First-principles data

MACE-MPA-0 (machine-learned potential) run on (010) monoclinic Cd₂OS surface (Cm, no. 8), 3.9-Å-thick slab finished: γ_surf = 0.30 J m-2
DFT-r2SCAN run on (001) tetragonal V-W compound VW₂ surface (I4/mmm, no. 139), 18.5-Å-thick slab finished: γ_surf = 4.53 J m-2
r2SCAN+rVV10+SOC run on (0001) rhombohedral Ti-W compound TiW₃ surface (R3̄m, no. 166), 5.5-Å-thick slab finished: γ_surf = 3.87 J m-2
DFT-PBEsol run on (100) orthorhombic Sc-Bi compound Sc₅Bi surface (Cmmm, no. 65), 6.7-Å-thick slab finished: γ_surf = 1.13 J m-2